First-principles data

transition-state theory on r2SCAN+rVV10 run on clean Cu(111) surface, (cyclopentadienyl)tris(dimethylamido)hafnium adsorbed on a full inhibitor layer of aniline (bound by aniline → C6H6N* + ½ H2; 5.4 per nm²), 1.48 nm² of surface per supercell (remark: not checked against measurements; with estimated vibrations) finished: log10 of the molecular desorption rate constant in s⁻¹ at 150 °C = 12.9
detailed balance with unit sticking on rev-vdW-DF2 run on CH3OH adsorbate on Ir(111) (remark: this method missed its lab check on binding energies) finished: log10 k_des (s⁻¹) at 200 °C = 9.6, log10 k_des (s⁻¹) at 300 °C = 10.7, log10 k_des (s⁻¹) at 400 °C = 11.4
r2SCAN+rVV10 run on AlN(0001) (initially 0.75 ML NH2 + 0.25 ML NH3 filling the Al top sites) with 1.0 Br atoms per nm² in place of NH2, reaction NH2(surface) + HBr(g) → Br(surface) + NH3(g), periodic surface cell, 1.00 nm² in area (remark: not checked against measurements; the polar slab has an unscreened field) finished: average reaction energy from zero to this coverage = -0.94 eV
scalar-relativistic r2SCAN run on free pair of neutral lithium and rhodium atoms, lowest electronic state found, unrestricted calculation finished: difference between the numbers of majority- and minority-spin electrons at 0.35 Å = 0.00, difference between the numbers of majority- and minority-spin electrons at 0.4 Å = 0.00, difference between the numbers of majority- and minority-spin electrons at 0.45 Å = 0.00, difference between the numbers of majority- and minority-spin electrons at 0.5 Å = 0.00, difference between the numbers of majority- and minority-spin electrons at 0.6 Å = 0.00, difference between the numbers of majority- and minority-spin electrons at 0.7 Å = 0.00
HSE06 ΔSCF on r2SCAN+rVV10 geometries run on low-cristobalite SiO2 (101) facet terminated by single silanols at 4.9/nm², Si atom (in C3H10NOSi; bonded to O, N and C, and to O of the surface) of the adsorbed product of the step O-SiMe2(NMe2)* + H2O → O-SiMe(NMe2)(OH)* + CH4 (earlier: SiMe2(NMe2)2 binds at O-H and loses NMe2 as HNMe2), adsorbate coverage of 0.61 per nm² (remark: its lab check passed, but had no case like this; the product may have lower forms) finished: Si 2p3/2 core ionization energy (relative to the vacuum level of the surface with no adsorbate, calibrated using one experimental peak) = 107.52 eV, Si 2p3/2 chemical shift referenced to the substrate's own Si 2p3/2 line = -1.17 eV
RPBE//r2SCAN+rVV10 run on 4H-SiC(0001), with one H on each top Si atom, after adsorbing 6.1 H per nm², removal of one surface atom as SiH4(g), periodic surface cell, 0.98 nm² in area (remark: not checked against measurements; a rebuilt layer, which a real surface needn't reach; an upper bound; on the hexagonally stacked one of this polytype's two terraces) finished: lowest removal energy found among the sites, with any ligands supplied by the surface = 1.67 eV
ωB97M-V//PBE0-D3(BJ) run on the gas-phase reaction GaH2(NH2) → GaH2 + NH2 (remark: not checked against measurements) finished: bond dissociation energy at 298 K (as an enthalpy) = 391.5 kJ mol⁻¹, free energy change ΔG for the reaction at 298 K, 1 bar = 345 kJ mol⁻¹, free energy change ΔG for the reaction at 500 K, 1 bar = 314 kJ mol⁻¹, free energy change ΔG for the reaction at 700 K, 1 bar = 283 kJ mol⁻¹
a collision-limit estimate on r2SCAN-D4//PBE0-D3(BJ) run on gas-phase reaction Si(NMe2)3(SH) → Si(NMe2)3 + SH (remark: not checked against measurements) finished: common logarithm of an upper bound on the high-pressure-limit rate constant in s⁻¹ at 200 °C = -23.1, common logarithm of an upper bound on the high-pressure-limit rate constant in s⁻¹ at 300 °C = -15.8, common logarithm of an upper bound on the high-pressure-limit rate constant in s⁻¹ at 400 °C = -10.8
r2SCAN+rVV10 run on amorphous HfO2 with 6.7×10¹⁴ OH/cm², reaction Hf(NEtMe)4 → HfC12H32N4(H)* (in which the surface's O-H bond parts, with what it took from the surface in brackets; Hf(NEtMe)4 = tetrakis(ethylmethylamido)hafnium) at a full inhibitor layer of trimethoxy(propyl)silane (bound by Si(nPr)(OMe)3 + H* → SiC5H13O2* + CH4O; 2.5 per nm²), 1.19 nm² of surface per supercell (remark: not checked against measurements; an unconfirmed saddle; one patch of a glass that a learned potential made) finished: apparent activation energy relative to the separated reactants = 1.25 eV, activation energy Ea referenced to the adsorbed state = 2.00 eV, TS energy on the inhibited surface relative to that on the uninhibited surface, each at its best site = 2.87 eV
ωB97X-D3(BJ) run on gaseous GaH2(AsH3)⁻, singlet, anion of: (arsine)dihydridogallium finished: Hirshfeld atomic charge of Ga = -0.41 e, Hirshfeld partial charge of each terminal H ligand at the Ga center = -0.25 e, Hirshfeld charge on the arsine ligand = -0.10 e
HSE06 on r2SCAN geometries run on amorphous In-Ga-Zn-O (In:Ga:Zn = 4:2:3), Zn atom (neighbours O at 1.91, 1.96, 1.99 and 2.02 Å; nearest metal Zn at 3.07 Å; 2.67 Å from the defect) at interstitial H (charge +1; as a hydroxyl; nearest metals Zn at 2.5 Å, Zn at 2.7 Å, Zn at 2.8 Å, In at 2.9 Å and Ga at 3.6 Å) (remark: such values missed their lab check; a learned potential made the glass) finished: zinc-67 quadrupolar coupling C_Q = 27.4 MHz, electric field gradient asymmetry parameter = 0.31
PBE0-D4//rev-vdW-DF2 run on solid Zn(hfac)2, molecular crystal in C2/c with Z = 4 in the primitive cell, ordered approximant of a disordered structure (remark: the same calculation in rev-vdW-DF2 missed its lab check on differences between like compounds; melting and decomposition are ignored; this method overstates metal-organics' vapor pressures, on average over tenfold; a very soft mode may overstate the entropy and pressure) finished: decadic logarithm of the saturation pressure p_sat in Pa at 25 °C = 2.1, decadic logarithm of the saturation pressure p_sat in Pa at 75 °C = 4.4, decadic logarithm of the saturation pressure p_sat in Pa at 125 °C = 6.1, T_sub at a vapor pressure of 1 Torr = 299 K
a collision-limit estimate on PBE0-D3(BJ) with Lindemann falloff run on gas-phase reaction WBr5 → WBr4 + Br (remark: not checked against measurements; spin-orbit coupling is treated only roughly) finished: common logarithm of an upper bound to k in s⁻¹ at 300 °C, N2 bath gas at 100 Pa = -1.8
transition-state theory on r2SCAN+rVV10 (no better than guessing on published processes) run on bare W(110) versus amorphous Si3N4 with 4.3 NH2 and 4.3 NH per nm², initial uptake of MoCl5 after the inhibitor (dimethylamino)trimethylsilane (100 Pa; a layer with a one-molecule gap in each cell wherever it stays), gas-phase precursor at a pressure of 10 Pa (remark: this method missed its lab check on sticking probabilities; first steps on ideal surfaces, not a film's selectivity; one patch of a glass that a learned potential made; the slab has a lower form; this approach missed its lab check on selectivity; uptake on Si3N4 may be too high; uptake on W(110) may be too high) finished: log10 of the uptake selectivity for W(110) over Si3N4 (ratio of rates) at 250 °C = 0.0, log10 of the uptake selectivity for W(110) over Si3N4 (ratio of rates) at 400 °C = 0.1, log10 of the uptake selectivity for W(110) over Si3N4 (ratio of rates) at 550 °C = 0.5
rev-vdW-DF2 run on Mo((CH3)3CN)2(CH3NCH2)(N(CH3)2) adsorbed on Si-terminated Mo5Si3(110) (remark: this method missed its lab check) finished: E_f (vs. Mo(s), CH4(g), NH3(g), H2(g)) = 8.71 eV
HSE06 on r2SCAN+rVV10 geometries run on the 180° domain wall on (010) in polar orthorhombic (Pca21) ZrO2, with the tetragonal pattern kept and the polar layers in register (remark: not checked against measurements) finished: computed band gap (of a single domain, on the supercell's k-mesh) = 5.53 eV, computed band gap (with the walls, on the supercell's k-mesh) = 5.49 eV, valence-band edge shift with respect to the single domain = 0.08 eV, ΔEc relative to a single domain = 0.04 eV
PBE0-D3(BJ)/SMD//B3LYP-D4 run on the aqueous cleavage of the Si-O bond of Si(CH3)3-OSi(OH)3 (a cluster model of a silylated oxide or low-k film) by H2PO4⁻, 3 further explicit waters, etchant at 1 mol/L, direct path with no adduct (remark: this method missed its lab check; the change with temperature is unreliable) finished: log10 of the Eyring rate constant per bond (s⁻¹) at 80 °C and 1 M etchant = -6.3, log10 of the Eyring rate constant per bond (s⁻¹) at 160 °C and 1 M etchant = -4.6
ωB97M-V/SMD//B3LYP-D4 run on F⁻-induced Si–O bond scission in Si(CH3)(OH)2–OSiH3 (low-k SiCOH cluster model) in aqueous solution, extra explicit waters: 3, etchant: 1 M, mechanism: associative (remark: this method missed its lab check) finished: gas-phase electronic contribution to ΔG‡ at 25 °C = -93.1 kJ mol⁻¹, continuum solvation correction ΔΔG_solv to the free-energy barrier at 25 °C = 77.7 kJ mol⁻¹, ΔZPVE term in ΔG‡ (25 °C) = 17.0 kJ mol⁻¹, thermal correction to ΔH‡ at 25 °C (ZPE not included) = -6.4 kJ mol⁻¹, −TΔS contribution to ΔG‡ at 25 °C = 68.9 kJ mol⁻¹
HSE06 (partly with r2SCAN force constants) + T-matrix and Boltzmann transport run on beta-gallium oxide (space group C2/m), gold-for-gallium substitution, Ga_oct site, charge state +2, n_def = 1 × 10²⁰ cm⁻³, scattering by free carriers not included (remark: the same calculation in r2SCAN missed its lab check on dopants that give free carriers) finished: mean phonon-defect scattering rate at 1.5 THz (mass perturbation only) = 2.3 ns⁻¹, mean phonon-defect scattering rate at 2 THz (mass perturbation only) = 14 ns⁻¹, mean phonon-defect scattering rate at 3 THz (mass perturbation only) = 100 ns⁻¹, mean phonon-defect scattering rate at 4 THz (mass perturbation only) = 55 ns⁻¹, mean phonon-defect scattering rate at 6 THz (mass perturbation only) = 28 ns⁻¹
harmonic transition-state theory on rev-vdW-DF2 run on the reaction Ru(Me-amd)* + O* → Ru* + CH3NC(CH3)(O)NCH3* on Ru(10-11), Me-amd: N,N'-dimethylacetamidinate (remark: this method missed its lab check on barriers) finished: log10(kf/s⁻¹) at 200 °C, per site at unit coverages = -11.0, log10(kf/s⁻¹) at 300 °C, per site at unit coverages = -6.7, log10(kf/s⁻¹) at 400 °C, per site at unit coverages = -3.8, log10(k_rev/s⁻¹) at 300 °C, per site at unit coverages = 1.9
r2SCAN+rVV10 run on wurtzite AlN with Sr on 25% of the cation sites and Hf on 25% of the cation sites, stress-free, one quasi-random Al24Sr12Hf12N48 cell finished: average Bader charge of Al = 2.48 e, average Bader charge of Sr = 1.43 e, average Bader charge of Hf = 2.27 e, average Bader charge of N = -2.16 e
PBEsol run on titanium nitride (space group Fm-3m), (112)-oriented surface, unreconstructed stepped surface with N-terminated (111) terraces, edge termination favoured by PBEsol at midpoint chemical potentials, minimum coordination number 3 (on N), N-deficient by 0.33 atoms per period vs. bulk and terraces (remark: not checked against measurements) finished: work function φ = 5.33 eV; vs observed: TiN (Fm-3m): work function = 4.7 eV
RPBE ΔSCF on r2SCAN+rVV10 geometries run on bare W(110), surface W atom (bonded to H and 10 W, and to C and Hf of the adsorbate; 0.1 Å above the adsorbate-free surface's top heavy atom) beside reacted HfCp2Cl2 (split into C10H9ClHf (on W), H (on W) and Cl (on W)), coverage 0.88 per nm² (remark: its lab check passed, but had no case like this; other products may be lower) finished: W 4f7/2 core-level binding energy relative to EF (calibrated against one experimental peak) = 31.28 eV, W 4f7/2 chemical shift referenced to the substrate's own W 4f7/2 line = -0.11 eV
PBEsol (partly with r2SCAN force constants) + T-matrix and Boltzmann transport run on rutile tin dioxide, nitrogen-for-oxygen substitution, charge q = 0, spin moment 1 μB, n_def = 1×10²⁰ cm⁻³, orientationally averaged (remark: the same calculation in r2SCAN missed its lab check; leaves out scattering by the defect's spin or reorientation) finished: κph at 300 K for a 20 nm phonon-boundary scattering length = 10.6 W/(m K), κph at 300 K for a 100 nm phonon-boundary scattering length = 19.8 W/(m K), κph at 300 K for a 1000 nm phonon-boundary scattering length = 30.2 W/(m K)
r2SCAN run on ScAl7N8 (space group Cm), phosphorus interstitial defect, ordered phase of the alloy (remark: this charge state isn't settled) finished: Bader charge of the P atom in charge state +3 = 1.98 e, Bader charge of the P atom in charge state 0 = -0.25 e, Bader charge of the P atom in charge state -1 = -0.81 e
CCSD(T)//ωB97X-D3(BJ) run on gas-phase dissociative ionization e⁻ + ScCl2(SMe) → ScCl2 + SMe⁺ + 2 e⁻ (remark: not checked against measurements) finished: thermodynamic energy threshold E_thr at 0 K = 13.24 eV
harmonic transition-state theory on rev-vdW-DF2 run on reaction Zr(N(CH3)2)(Cp)* → Zr(N(CH3)2)* + (Cp)* on Si-terminated ZrSi2(021) (axes c < a < b) (remark: this method missed its lab check on barriers; the barrier may be too low, as DFT didn't follow the whole path; a much lower path may exist) finished: base-10 logarithm of the forward reaction rate constant in s⁻¹ at 200 °C = -4.0, base-10 logarithm of the forward reaction rate constant in s⁻¹ at 300 °C = -0.7, base-10 logarithm of the forward reaction rate constant in s⁻¹ at 400 °C = 1.6, log10(k_rev/s⁻¹) at 300 °C, per site at unit coverages = 6.6
r2SCAN run on reduced-density amorphous InGaZnO4 (ρ = 5.53 g cm⁻³), In atom (bonded to 5 O at 2.01 to 2.20 Å), quenched, defect-free, sample ID 4 (remark: such values missed their lab check, which had only other elements; a learned potential made the glass) finished: ¹¹⁵In C_Q = -139 MHz, electric field gradient asymmetry parameter = 0.47
HSE06 on r2SCAN geometries run on gallium arsenide (space group F-43m), nickel interstitial at the As-core 90-degree Shockley partial, Burgers vector 1/6⟨112⟩, line along ⟨110⟩, glide plane (111), core structure: glide set, with the double-period reconstruction, one defect per 16.0 Å of line (remark: not checked against measurements; includes the potential of a charged line, which depends on the cell) finished: 0/-1 charge-state transition energy at the dislocation core, referenced to the bulk valence band edge = 0.36 eV, -1/-3 charge-state transition energy at the dislocation core, referenced to the bulk valence band edge = 0.90 eV
rev-vdW-DF2 run on Zn(C2H5)2 adsorbate on Mo(110) (remark: this method missed its lab check; some starts fell apart, so it may be short-lived) finished: adsorption energy (negative values indicate binding) = -1.69 eV, E_f [reference phases: Zn(s), CH4(g), H2(g)] = 2.06 eV
scalar-relativistic r2SCAN run on free pair of neutral carbon and manganese atoms, lowest-energy state found, μ > 0 for Mn(δ+) polarity finished: dipole moment function μ(R) at R = 0.8 Å = 0.57 D, dipole moment function μ(R) at R = 0.9 Å = -1.23 D, dipole moment function μ(R) at R = 1 Å = -0.58 D, dipole moment function μ(R) at R = 1.1 Å = 0.15 D, dipole moment function μ(R) at R = 1.2 Å = 0.87 D, dipole moment function μ(R) at R = 1.3 Å = 1.52 D
r2SCAN+rVV10 with HSE06 band edges run on alpha-arsenic triselenide, tungsten interstitial defect (remark: a lower state may be missing; such peaks were too low in GaN) finished: peak photon energy emitted if electron capture by the +1 charge state is radiative = 0.96 eV